Simulation summary

With ωB97M-V/C-PCM//B3LYP-D4, we obtain for Si–N bond cleavage by F⁻ in the silicon nitride cluster model Si(NH$_{2}$)$_{3}$-NHSi(NH$_{2}$)$_{3}$ in aqueous solution (3 added explicit waters, c(etchant) = 1 mol/L, along the associative path) (remark: this method missed its lab check; the change with temperature is unreliable; ωB97M-V's Si-N barriers are far below those from measured etch rates) a log10 of the Eyring rate per bond in s⁻¹ (80 °C, 1 mol/L of etchant) of -1.6.
Calculations on the cleavage of the Si–O bond in Si(OH)$_{3}$-OH by aqueous H$_{2}$SO$_{4}$ (microsolvated by 3 additional H2O, c(preassociated etchant) = 1 mol/L, associative path) with PBE0-D3(BJ)/SMD//B3LYP-D4 (remark: this method missed its lab check; the change with temperature is unreliable) yield a log10 of the Eyring rate per bond in s⁻¹ (80 °C, 1 mol/L of preassociated etchant) of 3.8 and a log10 of the Eyring rate per bond in s⁻¹ (160 °C, 1 mol/L of preassociated etchant) of 3.6.
Calculations on OH⁻-induced rupture of the Si–Si bond in the model SiGeSn cluster Si(SiH$_{3}$)(SnH$_{3}$)(OH)-SiH$_{3}$ in water (3 added explicit waters, c(etchant) = 1 mol/L, along the associative path) with PBE0-D3(BJ)/SMD//B3LYP-D4 (remark: this method missed its lab check; the change with temperature is unreliable) yield a log10 of the Eyring rate per bond in s⁻¹ (80 °C, 1 mol/L of etchant) of 4.2.
With PBE0-D3(BJ)/SMD//B3LYP-D4, we obtain for zinc–oxygen bond breaking in Zn(OH)(H$_{2}$O)$_{2}$–OGa(OH)$_{2}$(H$_{2}$O) on reaction with HF in water (cluster model of an oxide of indium, gallium, zinc or tin, for example IGZO or ITO) (3 extra explicit H2O, [etchant] = 1 M, incoming ligand coordinates to the metal first) (remark: this method missed its lab check; the change with temperature is unreliable; the metal has fewer neighbors than in many solids, so may react far more easily than its film; the metal may hold too few waters; ωB97M-V's barriers on metals are below measured ones; forms with a further bridge, which can be much lower, were left out) a log10 of the Eyring rate per bond in s⁻¹ (80 °C, 1 mol/L of etchant) of 8.7.
With LC-ωPBE-D3(BJ)/SMD//B3LYP-D4, we obtain for the aqueous cleavage of the Si-O bond of Si(CH(CH3)2)(OH)2-OSiH3 (a cluster model of a low-k film or a silane's monolayer) by water (helped by H3PO4) (3 further explicit waters, etchant at 1 mol/L, associative path) (remark: this method missed its lab check; the change with temperature is unreliable) a log10 of the Eyring rate per bond in s⁻¹ (80 °C, 1 mol/L of etchant) of -3.8 and a log10 of the Eyring rate per bond in s⁻¹ (160 °C, 1 mol/L of etchant) of -2.8.
Calculations on the aqueous cleavage of the Si-O bond of Si(CH(CH3)2)(OH)2-OSiH3 (a cluster model of a low-k film or a silane's monolayer) by water (3 further explicit waters, in pure water, associative path) with LC-ωPBE-D3(BJ)/SMD//B3LYP-D4 (remark: this method missed its lab check; the change with temperature is unreliable) yield a log10 of the Eyring rate per bond in s⁻¹ (80 °C, in pure water) of -5.5 and a log10 of the Eyring rate per bond in s⁻¹ (160 °C, in pure water) of -4.0.
With DLPNO-CCSD(T)/CBS//B3LYP-D4 plus ωB97M-V/SMD solvation, we obtain for the aqueous cleavage of the Al-O bond of Al(OH)2(H2O)-OAl(OH)2(H2O) (a cluster model of Al2O3) by OH⁻ (3 further explicit waters, etchant at 1 mol/L, hydrolysis) (remark: this method missed its lab check; the change with temperature is unreliable; the metal has fewer neighbors than in many solids, so may react far more easily than its film; the metal may hold too few waters; ωB97M-V's barriers on metals are below measured ones; forms with a further bridge, which can be much lower, were left out) a log10 of the Eyring rate per bond in s⁻¹ (80 °C, 1 mol/L of etchant) of 8.0.
Calculations on the cleavage of the Si–H bond in the Si(GeH$_{3}$)$_{2}$(OH)–H cluster model of SiGe by OH⁻ in aqueous solution (3 added explicit waters, c(etchant) = 1 mol/L, along the associative path) with PBE0-D3(BJ)/SMD//B3LYP-D4 (remark: this method missed its lab check; the change with temperature is unreliable) yield a log10 of the Eyring rate per bond in s⁻¹ (80 °C, 1 mol/L of etchant) of 3.3.
Calculations on aqueous Ti-O scission with H$_{2}$O$_{2}$ as the etching species (no O-O cleavage, Ti(OH)$_{3}$-OTi(OH)$_{3}$ cluster for TiO$_{2}$) (3 extra explicit H2O, [etchant] = 1 M, incoming ligand coordinates to the metal first) with PBE0-D3(BJ)/SMD//B3LYP-D4 (remark: this method missed its lab check; the change with temperature is unreliable; the metal has fewer neighbors than in many solids, so may react far more easily than its film; the metal may hold too few waters; ωB97M-V's barriers on metals are below measured ones; forms with a further bridge, which can be much lower, were left out) yield a log10 of the Eyring rate per bond in s⁻¹ (80 °C, 1 mol/L of etchant) of 3.6.
Calculations on the aqueous cleavage of the In-N bond of InCl2(H2O)-NH2 (a cluster model of InN) by HF (3 further explicit waters, etchant at 1 mol/L, a path on which the metal first binds the new group) with ωB97M-V/C-PCM//B3LYP-D4 (remark: this method missed its lab check; the change with temperature is unreliable; the metal has fewer neighbors than in many solids, so may react far more easily than its film; the metal may hold too few waters; ωB97M-V's barriers on metals are below measured ones) yield a log10 of the Eyring rate per bond in s⁻¹ (80 °C, 1 mol/L of etchant) of 3.2.
Calculations on the aqueous Si(GeH$_{3}$)$_{2}$(OH)-GeH$_{3}$ + HF reaction (Si–Ge cleavage, SiGe cluster model) (3 added explicit waters, c(etchant) = 1 mol/L, along the associative path) with ωB97M-V/C-PCM//B3LYP-D4 (remark: this method missed its lab check; the change with temperature is unreliable; ωB97M-V's barriers for Ge and SiGe are far above those from measured etch rates) yield a log10 of the Eyring rate per bond in s⁻¹ (80 °C, 1 mol/L of etchant) of -1.3.
Calculations on the aqueous Ga(OH)$_{2}$(H$_{2}$O)-OGa(OH)$_{2}$(H$_{2}$O) + NH$_{3}$ reaction (Ga–O cleavage, Ga$_{2}$O$_{3}$ cluster model) (3 extra explicit H2O, [etchant] = 1 M, incoming ligand coordinates to the metal first) with PBE0-D3(BJ)/SMD//B3LYP-D4 (remark: this method missed its lab check; the change with temperature is unreliable; the metal has fewer neighbors than in many solids, so may react far more easily than its film; the metal may hold too few waters; ωB97M-V's barriers on metals are below measured ones; forms with a further bridge, which can be much lower, were left out) yield a log10 of the Eyring rate per bond in s⁻¹ (80 °C, 1 mol/L of etchant) of 6.6.
With r²SCAN-D4/SMD//B3LYP-D4, we obtain for Al–O cleavage of [Al(OH)$_{3}$-OSi(OH)$_{3}$]⁻(aq) by HF$_{2}$⁻(aq) (Al silicate cluster model) (3 extra explicit H2O, [etchant] = 1 M, incoming ligand coordinates to the metal first) (remark: this method missed its lab check; the change with temperature is unreliable; continuum solvation is poor at so high a charge; the metal has fewer neighbors than in many solids, so may react far more easily than its film; the metal may hold too few waters; ωB97M-V's barriers on metals are below measured ones; forms with a further bridge, which can be much lower, were left out) a log10 of the Eyring rate per bond in s⁻¹ (80 °C, 1 mol/L of etchant) of 5.7.
Calculations on the aqueous cleavage of the Hf-O bond of Hf(OH)3-OHf(OH)3 (a cluster model of HfO2) by HF2⁻ (2 further explicit waters, etchant at 1 mol/L, a path on which the metal first binds the new group) with PBE0-D3(BJ)/SMD//B3LYP-D4 (remark: this method missed its lab check; the change with temperature is unreliable; the metal has fewer neighbors than in many solids, so may react far more easily than its film; the metal may hold too few waters; ωB97M-V's barriers on metals are below measured ones; forms with a further bridge, which can be much lower, were left out) yield a log10 of the Eyring rate per bond in s⁻¹ (80 °C, 1 mol/L of etchant) of 4.3.
Calculations on the Si–N bond-breaking reaction between HF and Si(OH)$_{3}$-NH$_{2}$ (silicon nitride in the cluster approximation) under aqueous conditions (3 added explicit waters, c(etchant) = 1 mol/L, along the associative path) with ωB97M-V/C-PCM//B3LYP-D4 (remark: this method missed its lab check; the change with temperature is unreliable; ωB97M-V's Si-N barriers are far below those from measured etch rates) yield a log10 of the Eyring rate per bond in s⁻¹ (80 °C, 1 mol/L of etchant) of 9.7.
With PBE0-D3(BJ)/SMD//B3LYP-D4, we obtain for the aqueous Ge(OH)$_{3}$-OGe(OH)$_{3}$ + OH⁻ reaction (Ge–O cleavage, GeO$_{2}$ cluster model) (3 added explicit waters, c(etchant) = 1 mol/L, along the associative path) (remark: this method missed its lab check; the change with temperature is unreliable) a log10 of the Eyring rate per bond in s⁻¹ (80 °C, 1 mol/L of etchant) of 7.2.
Calculations on the aqueous cleavage of the Si-O bond of SiF2-O in the ring SiF2O(SiH2O)4 (a cluster model of SiO2) by water (helped by H3PO4) (3 added explicit waters, c(etchant) = 1 mol/L, along the associative path) with LC-ωPBE-D3(BJ)/SMD//B3LYP-D4 (remark: this method missed its lab check; the change with temperature is unreliable) yield a log10 of the Eyring rate per bond in s⁻¹ (80 °C, 1 mol/L of etchant) of 2.4 and a log10 of the Eyring rate per bond in s⁻¹ (160 °C, 1 mol/L of etchant) of 2.1.
Calculations on the aqueous cleavage of the Ge-O bond of GeH2(SiH3)-OH (a cluster model of SiGe) by HF (3 further explicit waters, etchant at 1 mol/L, associative path) with PBE0-D3(BJ)/SMD//B3LYP-D4 (remark: this method missed its lab check; the change with temperature is unreliable) yield a log10 of the Eyring rate per bond in s⁻¹ (80 °C, 1 mol/L of etchant) of 2.3.
With ωB97M-V/C-PCM//B3LYP-D4, we obtain for the H$_{2}$SO$_{4}$-promoted aqueous-phase hydrolysis of the Si-O linkage in the Si(OH)F$_{2}$-OSiH$_{3}$ cluster representing SiO$_{2}$ (microsolvated by 3 additional H2O, c(preassociated etchant) = 1 mol/L, associative path) (remark: this method missed its lab check; the change with temperature is unreliable) a log10 of the Eyring rate per bond in s⁻¹ (80 °C, 1 mol/L of preassociated etchant) of 3.6 and a log10 of the Eyring rate per bond in s⁻¹ (160 °C, 1 mol/L of preassociated etchant) of 3.5.
Calculations on the aqueous cleavage of the Si-Si bond of SiH3-SiH3 (a cluster model of silicon) by water (helped by ethylenediamine) (3 added explicit waters, c(etchant) = 1 mol/L, along the associative path) with PBE0-D3(BJ)/SMD//B3LYP-D4 (remark: this method missed its lab check; the change with temperature is unreliable) yield a log10 of the Eyring rate per bond in s⁻¹ (80 °C, 1 mol/L of etchant) of 1.6.
Calculations on the aqueous cleavage of the Si-O bond of Si(OH)2-O in the ring Si(OH)2O(Si(OH)2O)2 (a cluster model of strained SiO2) by water (extra explicit H2O: 3, medium: pure water, mechanism: associative) with PBE0-D3(BJ)/SMD//B3LYP-D4 (remark: this method missed its lab check; the change with temperature is unreliable) yield a log10 of the Eyring rate per bond in s⁻¹ (80 °C, in pure water) of -0.3 and a log10 of the Eyring rate per bond in s⁻¹ (160 °C, in pure water) of 0.2.
With LC-ωPBE-D3(BJ)/SMD//B3LYP-D4, we obtain for the aqueous cleavage of the Ti-O bond of TiF3-OTi(OH)3 (a cluster model of TiO2) by HF (3 further explicit waters, etchant at 1 mol/L, a path on which the metal first binds the new group) (remark: this method missed its lab check; the change with temperature is unreliable; rough, as its top isn't a saddle; the metal has fewer neighbors than in many solids, so may react far more easily than its film; the metal may hold too few waters; ωB97M-V's barriers on metals are below measured ones; forms with a further bridge, which can be much lower, were left out) a log10 of the Eyring rate per bond in s⁻¹ (80 °C, 1 mol/L of etchant) of 6.8.
Calculations on the aqueous oxidation of the Si-Si bond of SiH2-SiH2 in the ring SiH2(SiH2)3 (a cluster model of amorphous silicon) by HO2⁻ (3 additional explicit water molecules, 1 M etchant, stepwise oxidation) with ωB97M-V/C-PCM//B3LYP-D4 (remark: this method missed its lab check; the change with temperature is unreliable) yield a log10 of the Eyring rate per bond in s⁻¹ (80 °C, 1 mol/L of etchant) of 6.5.
With LC-ωPBE-D3(BJ)/SMD//B3LYP-D4, we obtain for the aqueous oxidation of the Si-B bond of SiH2(OH)-BH3⁻ (a cluster model of boron-doped silicon) by H2O2 (oxidation by a one-step mechanism, 1 mol dm⁻³ etchant, 3 explicit water molecules added) (remark: this method missed its lab check; the change with temperature is unreliable; B3LYP-D4 and ωB97M-V disagree, so the saddle may be misplaced) a log10 of the Eyring rate per bond in s⁻¹ (80 °C, 1 mol/L of etchant) of -13.9.